DFT results

Task: estimate the HSE06 hybrid DFT result for a Sb atom occupying a N lattice site (Sb_N) in AlN (charge +1, spin 1/2, about C3v symmetry, nucleus: Sb with 4 Al at 2.39 to 2.55 Å, part of the defect and with the most spin).
Answer: electric quadrupole coupling eQV_zz/h of the antimony-121 nucleus -848 MHz, η 0.00, atomic spin population (Voronoi partitioning) 0.445 electrons, s-orbital spin population in the atom's PAW sphere 0.010 electrons, atomic p spin population ρ_p (PAW sphere) 0.328 electrons and atomic f spin population ρ_f (PAW sphere) 0.001 electrons